{"compound": "H1 La2 Li1 O3", "space_group": "Immm", "method": "MACE-MPA-0 (machine-learned potential)", "ΔEf [eV/atom]": -2.69}
{"compound": "HfFeIrGa", "space_group": "F-43m", "method": "DFT-r2SCAN", "lattice parameter along the a axis [Å]": 6.149}